Computed values

r2SCAN+U predicts that Pb2V3O9 (Cc) has a swelling on filling with Li of 8.3 %, a mean voltage on filling with Li of 2.16 V, an energy above rivals once filled with Li of 44 meV per atom, a Li atoms taken up per formula unit of 1 and a mean binding energy of Li in the voids of 2.16 eV. r2SCAN, averaged at 300 K, over all directions gives Ag2GaAlO4 (No. 164) a mean hole mass of 2.13 mₑ. r2SCAN predicts that a sulfur interstitial (S(i)) in Ni7PdSi8 (No. 2) (remark: sensitive to the k-mesh, with the framework broken) has a binding energy of one added S atom of -2.72 eV. r2SCAN predicts that Ti16C5N3 (No. 8) has a density of 4.67 g/cm³, an energy above competing phases of 34 meV/atom, a cohesive energy of 6.29 eV/atom and a states at Fermi level of 0.63 per eV per atom. r2SCANh gives CaMg7Zn4O12 (No. 156) a net moment of 0.00 μB per atom. r2SCAN predicts that the (11-1) surface of La3B2N3 (No. 10) has a work function of 1.70 eV. r2SCAN+rVV10 predicts that SrSb2O4 (No. 12) has a computed band gap of 3.27 eV. r2SCAN gives Sc16Co24Ir7Ag (No. 12) a bulk modulus of 153 GPa. r2SCAN gives the (111) surface of Sm2Pd5Cu5 (No. 47) a surface energy of 1.57 J/m². r2SCAN predicts that BaCa7Zr12O32 (Cm) has a density of 4.43 g/cm³, an energy above competing phases of 72 meV/atom and a cohesive energy of 6.94 eV/atom. HSE06 gives Ca2Ga2O5 (Ima2) a computed least direct gap of 4.03 eV, a density of 4.57 g/cm³ and an energy above competing phases of 24 meV/atom. r2SCAN+U gives ScVMoO7 (P-1) a net moment of 0.00 μB per atom.